{"formula": "SnB2TiSe6", "sg": "No. 148", "xc": "HISS", "electron effective mass [m_0]": 0.41}
{"formula": "Zn4W2Ti5Hf", "sg": "No. 139", "xc": "PET-OMat-S (machine-learned potential)", "C44 [GPa]": 61.59, "VRH Poisson's ratio": 0.322, "longitudinal wave velocity of the polycrystalline aggregate [km s⁻¹]": 4.645, "polycrystalline transverse sound velocity [km s⁻¹]": 2.381, "θ_D from elastic constants [K]": 313.0}
{"formula": "V2ZrScSb2", "sg": "No. 107", "xc": "PET-OMAD-S (machine-learned potential)", "bulk modulus B [GPa]": 120}
{"formula": "RbLi2SbBr6", "sg": "R-3", "case": "+0.8% biaxial strain in the (0001) plane", "xc": "vdW-DF-cx", "lowest optical phonon frequency at Γ (imaginary shown as negative) [cm^-1]": 44.00}
{"formula": "rock-salt BaTe", "sg": "Fm-3m", "case": "-1.5% biaxial strain in the (001) plane", "xc": "HSE06", "calculated band gap [eV]": 2.3}
{"formula": "Zn2Ni2NbTi", "sg": "No. 164", "xc": "r2SCAN", "lowest optical phonon frequency at Γ (imaginary shown as negative) [cm^-1]": 103.5}
{"formula": "Sn3Ge4C", "sg": "No. 156", "xc": "r2SCAN", "remark": "without LO-TO splitting", "ω_max(Γ) [cm^-1]": 571}
{"formula": "Ga2InP2As", "sg": "No. 44", "xc": "LDA", "ΔH_f [eV per atom]": -0.3}